DFT results

intermetallic YAl (space group Pbcm) / r2SCAN / CIELAB lightness 78 / CIELAB a* (+ red, − green) 1 / colour coordinate b* 4 / C* value in CIELAB color space 4
intermetallic ScPt$_2$Cu (space group I4/mmm) / r2SCAN / first-neighbor distance r(Pt–Cu) 2.75 Å / first-neighbor distance r(Sc–Pt) 2.75 Å
FeRu$_2$(CO)$_6$Cl$_6$·3H$_2$O (space group P-1) / r2SCAN+U+rVV10 / average Fe Bader charge 1.44 e / average Ru Bader charge 1.15 e / average H Bader charge 0.63 e / average C Bader charge 1.12 e / average O Bader charge -1.19 e / average Cl Bader charge -0.59 e
Sr$_2$MnFeO$_6$ (strontium manganese iron oxide) (space group Fm-3m) / r2SCAN+U / imaginary part of the interband dielectric function at 3 eV 6.6 / imaginary part of the interband dielectric function at 5 eV 2.1
BaGd$_2$Te$_4$ (barium gadolinium telluride) (space group Pnma) / r2SCAN+rVV10 / first-neighbor distance r(Gd–Te) 3.07 Å / first-neighbor distance r(Ba–Te) 3.54 Å
BaZnOSe (space group Cmcm) / r2SCAN / distance to the convex hull 25 meV/atom / atomization energy per atom 4.21 eV/atom / density ρ 5.91 g/cm3
Mg$_2$(PO$_4$)Cl (space group Pna2$_1$) / r2SCAN+SOC / E$_g$ (r2SCAN+SOC) 6.03 eV
intermetallic Ti$_2$CrIr (space group P4/mmm) / r2SCAN / Cr quadrupolar coupling magnitude 14.9 MHz / highest-frequency Cr NQR line 7.46 MHz
intermetallic ScZrPd$_4$Ga$_2$ (space group P-6m2) / r2SCAN / ⟨V$_{Bader}$⟩(Sc) 11.1 Å³ / ⟨V$_{Bader}$⟩(Zr) 14.2 Å³ / ⟨V$_{Bader}$⟩(Pd) 20.2 Å³ / ⟨V$_{Bader}$⟩(Ga) 15.1 Å³
KAtF$_2$ (space group R-3m) / r2SCAN shifted to the HSE06 gap+SOC / n$_o$(589 nm) 1.70 / refractive index along the c axis at 589 nm 1.77
CsKIrF$_6$ (cesium potassium iridium fluoride) (space group P312) / r2SCAN / electric field gradient V$_{zz}$ at Cs -2.73 ×10²¹ V/m² / electric field gradient asymmetry η at the cesium nucleus 0.00 / Cs quadrupolar coupling magnitude 0.226 MHz / highest-frequency Cs NQR line 0.049 MHz / electric field gradient V$_{zz}$ at K 2.46 ×10²¹ V/m² / electric field gradient asymmetry η at the potassium nucleus 0.00
intermetallic Sr$_4$Pt$_2$Ag (space group Cm) / r2SCAN / total DOS at the Fermi energy calculated with SOC 0.35 per eV per atom